{"compound": "PbAgTeF", "space_group": "P4/nmm, tetragonal", "method": "r²SCAN", "E_f [eV/atom]": -1.1}
{"compound": "GaIn6SbAs6", "space_group": "R3m, rhombohedral", "method": "r²SCAN", "E_f [eV/atom]": -0.4}
{"compound": "Li2AlGaS3Se", "space_group": "P1", "method": "rVV10", "E_f [eV/atom]": -1.2}
{"compound": "AgTiZr", "space_group": "I4mm, tetragonal", "method": "MS-B86bl", "E_f [eV/atom]": -0.1}